Simulation summary

| Compound | Symmetry | Case | Functional | Remark | Surface energy [J/m²] |
|---|---|---|---|---|---|
| Ag₃Cu₇(110) slab | P4/mmm | 8.0 Å thick film | r2SCAN+rVV10 | - | 1.6 |
| Mg₃SSe₂(100) slab | Immm | 7.6 Å thick film | DFT (LDA) | doubtful: it includes the strain energy of another functional's geometry | 0.9 |
| YAuCuSi₂(100) slab | I4̄m2 | 10.1 Å thick film | r2SCAN+SOC | doubtful: it includes the strain energy of another functional's geometry | 1.5 |
| NiGaF₆(101̄0) slab | R3̄ | 4.2 Å thick film | PET-OMat-S (machine-learned potential) | - | 0.3 |
| In5As2Sb3 | Imm2 | (100) surface, 9.0 Å film | HISS | doubtful: it includes the strain energy of another functional's geometry | 0.5 |
| Fe2NiAs | I4/mmm | (100) surface, 7.0 Å film | TM | doubtful: it includes the strain energy of another functional's geometry | 2.2 |
| Ga₄N₃P(112̄0) slab | R3m | 5.0 Å thick film | DFT (r2SCAN) | - | 1.2 |
| Ni₃AgSn₃(010) slab | Cm | 4.1 Å thick film | DFT (PBEsol) | - | 1.2 |
| SrRuIrSi2 | I-4m2 | (100) surface, 10.4 Å film | DFT (r2SCAN) | - | 1.9 |
| Sc2Pd3Au4 | C2/m | (100) surface, 8.6 Å film | DFT (PBEsol) | - | 1.7 |
| La₃CuO₆(110) slab | P2/m | 12.6 Å thick film | r2SCAN+D3(BJ)-ATM | - | 0.9 |
| MgSc2Sn2 | P4/mbm | (100) surface, 3.7 Å film | hybrid DFT (HSE06) | doubtful: it includes the strain energy of another functional's geometry | 1.2 |
| LaZn₃Si(100) slab | I4mm | 8.3 Å thick film | hybrid DFT (HSE06) | doubtful: it includes the strain energy of another functional's geometry | 1.2 |
| NaLiTe(100) slab | P4/nmm | 13.4 Å thick film | r2SCAN+rVV10 | - | 0.5 |
| Ru₄CoAl₅(110) slab | P4/mmm | 4.2 Å thick film | DFT (r2SCAN) | - | 2.5 |
| Ag₅Al₂(110) slab | I4/mmm | 6.5 Å thick film | hybrid DFT (HSE06) | doubtful: it includes the strain energy of another functional's geometry | 0.9 |